RhPt3 (space group Pm-3m, #221) / r²SCAN / real part of the dielectric function at 633 nm: -22 / optical dielectric constant (imaginary part, 633 nm): 26
Mg3Ag4In (space group P4/mmm, #123) / r²SCAN / real part of the dielectric function at 633 nm: -6.1 / optical dielectric constant (imaginary part, 633 nm): 28
ordered YAu2In0.5Ga1.5 (space group P-4m2, #115) / r²SCAN / real part of the dielectric function at 633 nm: -5.6 / optical dielectric constant (imaginary part, 633 nm): 14
La2Ni6AlSi (space group C2/m, #12) / r²SCAN / real part of the dielectric function at 633 nm: -8.9 / optical dielectric constant (imaginary part, 633 nm): 20
SrNi2RhGa4 (space group R-3m) / r²SCAN / real part of the dielectric function at 633 nm: -4.6 / optical dielectric constant (imaginary part, 633 nm): 13
HfTiCAs (space group P-6m2, #187) / r²SCAN / real part of the dielectric function at 633 nm: 6.5 / optical dielectric constant (imaginary part, 633 nm): 14
RbTh2Se6 (space group Immm, #71) / r2SCAN+rVV10 / real part of the dielectric function at 633 nm: 3.5 / optical dielectric constant (imaginary part, 633 nm): 1.7
ordered MgZrGa0.5Al0.5 (space group P-6m2, #187) / r²SCAN / real part of the dielectric function at 633 nm: 4.9 / optical dielectric constant (imaginary part, 633 nm): 19
FeSi2 (space group Fm-3m, #225) / r²SCAN / real part of the dielectric function at 633 nm: -9.8 / optical dielectric constant (imaginary part, 633 nm): 7.8
perovskite-type ScRh3B / r²SCAN / real part of the dielectric function at 633 nm: 12 / optical dielectric constant (imaginary part, 633 nm): 26
Ag8SeS2 (space group C2/m) / r²SCAN / real part of the dielectric function at 633 nm: 6.2 / optical dielectric constant (imaginary part, 633 nm): 11
SrLa2MgN (space group P4/mmm, #123) / r2SCAN+rVV10 / real part of the dielectric function at 633 nm: -0.89 / optical dielectric constant (imaginary part, 633 nm): 14
Y12Pd6In (space group Im-3, #204) / r²SCAN / real part of the dielectric function at 633 nm: -3.3 / optical dielectric constant (imaginary part, 633 nm): 19
Zr5ZnAl4 (space group P4/mmm, #123) / r²SCAN / real part of the dielectric function at 633 nm: 0.40 / optical dielectric constant (imaginary part, 633 nm): 17
Sc3IrIn2 (space group Cmmm, #65) / r²SCAN / real part of the dielectric function at 633 nm: 2.4 / optical dielectric constant (imaginary part, 633 nm): 18
Y2RuRh3Si4 (space group P-4m2, #115) / r²SCAN / real part of the dielectric function at 633 nm: 0.63 / optical dielectric constant (imaginary part, 633 nm): 17
ScTa4B6 (space group Cmmm) / r²SCAN / real part of the dielectric function at 633 nm: 2.8 / optical dielectric constant (imaginary part, 633 nm): 19
SrMg2Ag2Sn2 (space group R-3m, #166) / r²SCAN / real part of the dielectric function at 633 nm: 10 / optical dielectric constant (imaginary part, 633 nm): 20
Ta2Mn3Co (space group R-3m, #166) / r²SCAN / real part of the dielectric function at 633 nm: -0.10 / optical dielectric constant (imaginary part, 633 nm): 32
Mn2CoPtN (space group P4/mmm, #123) / r²SCAN / real part of the dielectric function at 633 nm: 2.8 / optical dielectric constant (imaginary part, 633 nm): 23
Ca3Ag2Ga9 (space group Immm, #71) / r²SCAN / real part of the dielectric function at 633 nm: -4.4 / optical dielectric constant (imaginary part, 633 nm): 36
CaLa2YRu (space group P4/mmm) / r²SCAN / real part of the dielectric function at 633 nm: -3.3 / optical dielectric constant (imaginary part, 633 nm): 14
Y2ZnAl3 (space group Fmmm) / r²SCAN / real part of the dielectric function at 633 nm: 2.4 / optical dielectric constant (imaginary part, 633 nm): 15
SbP2O6 (space group Cmcm) / r²SCAN / real part of the dielectric function at 633 nm: 3.0 / optical dielectric constant (imaginary part, 633 nm): 0.05